Computed values

boron nitride (space group Fm-3m); rev-vdW-DF2; E_f: 0.37 eV atom⁻¹; vs lab value: BN (hexagonal (α, graphite-like), P63/mmc): formation enthalpy = -252.3 kJ/mol
ordered InP0.875As0.125 (space group R3); rSCAN (remark: doubtful: it includes the strain energy of another functional's geometry); E_f: -0.23 eV atom⁻¹
Al3 Co2 Cu1 (space group C2/m); PBE; E_f: -0.22 eV atom⁻¹
Pt2Ag2AlAs (space group P4mm); PET-OMAD-S (machine-learned potential); E_f: -0.23 eV atom⁻¹
ordered NbS1.5Te0.5 (space group Imm2); r²SCAN+rVV10 (remark: doubtful: it includes the strain energy of another functional's geometry); E_f: -1.04 eV atom⁻¹
Al5 N6 Y1 (space group P2/m); PET-OMAD-S (machine-learned potential); E_f: -1.31 eV atom⁻¹
Ga3 O6 Sc1 (space group R3); PBE; E_f: -2.20 eV atom⁻¹
In3AlO6 (space group R3); PBEsol; E_f: -1.96 eV atom⁻¹
B2 MgSc, initial structure: CsCl type; r2SCAN (remark: doubtful: it includes the strain energy of another functional's geometry); E_f: -0.06 eV atom⁻¹
AsSbSeTe2, sheet; LAK; E_f: 0.02 eV atom⁻¹
As1 Br1 Zn2 (space group R3m); LDA; E_f: -0.39 eV atom⁻¹
SnSiGe2 (space group R3m); r2SCAN; E_f: 0.09 eV atom⁻¹